DFT results

[DFT-r2SCAN] Mg2Sr2GeSi (P4mm, No. 99): bulk modulus B = 45 GPa
[DFT-r2SCAN] Al3MnSc2 (P6_3/mmc, No. 194): computed energy band gap = 0.00 eV
[DFT-r2SCAN] Co4LaSi4 (I4/m, No. 87): plasma frequency = 2.22 eV, √⟨v_F²⟩ = 3.13 ×10⁵ m/s, figure of merit ρ_0λ = 33.3 ×10⁻¹⁶ Ω m², lowest Drude plasma frequency = 2.09 eV, highest plasma frequency ω_p in any direction = 2.45 eV, ρλ product along the best axis = 27.9 ×10⁻¹⁶ Ω m²
[DFT-r2SCAN] InZn2Pd4Ti (P4/mmm, No. 123): V_zz at the Ti nucleus = 1.53 ×10²¹ V/m², asymmetry parameter of the electric field gradient at Ti = 0.00, size of the Ti NMR quadrupolar coupling C_Q = 9.15 MHz, highest zero-field quadrupole resonance frequency of the Ti nuclei = 1.96 MHz, V_zz at the Pd nucleus = 5.51 ×10²¹ V/m², asymmetry parameter of the electric field gradient at Pd = 0.03
[DFT-r2SCAN] RuMnAs4 (P2/m, No. 10): closest As–As contact distance = 2.47 Å, d_NN(Ru–As) = 2.47 Å, d_NN(Mn–As) = 2.48 Å
[DFT-r2SCAN] LaNiZnGa2 (Imm2): La 5d partial density of states at the Fermi level per eV per La atom = 0.83, La 4f partial density of states at the Fermi level per eV per La atom = 0.092, Ni 3d partial density of states at the Fermi level per eV per Ni atom = 0.64, Zn 3d partial density of states at the Fermi level per eV per Zn atom = 0.014, Ga 4s partial density of states at the Fermi level per eV per Ga atom = 0.041, Ga 4p partial density of states at the Fermi level per eV per Ga atom = 0.39
[r²SCAN+rVV10] RhLa6Cl11 (C2/m, No. 12): d_NN(La–Rh) = 2.53 Å, d_NN(La–Cl) = 2.89 Å
[DFT-r2SCAN] ZnPtRhSr2 (Imm2, No. 44): density of states at the Fermi energy including spin-orbit interaction = 0.36 per eV per atom
[DFT-HSE06] Fe4SrBaO8 (P-31m, No. 162): computed E_g (direct) = 4.74 eV
[DFT-r2SCAN] Sn2Ni2La (I4/mmm, No. 139): interband ε_2 at 3 eV = 9.2, interband ε_2 at 5 eV = 11
[r²SCAN+rVV10] PdSiTe4 (C2/m, No. 12): reflectivity (450 nm) = 45 %, reflectivity (550 nm) = 56 %, reflectivity (633 nm) = 58 %, reflectivity (650 nm) = 58 %
[DFT-r2SCAN] ordered Ba0.5Sr2.5Au2 (C2/m, No. 12): ρλ product along the least favorable axis = 36.7 ×10⁻¹⁶ Ω m²